Task: estimate the PET-OMat-S (machine-learned potential) result for NaCu₄SeS₃ (P3m1) (remark: doubtful: the cell and its end members may not have kept one structure).
Answer: energy of mixing from NaCu4S4 and NaCu4Se4 in the P-3m1 structure -6.253 meV/atom

Task: estimate the r2SCAN meta-GGA result for NaCu₄Se₂S₂ (P3m1) (remark: doubtful: the cell and its end members may not have kept one structure).
Answer: energy of mixing from NaCu4S4 and NaCu4Se4 in the P-3m1 structure 14.03 meV/atom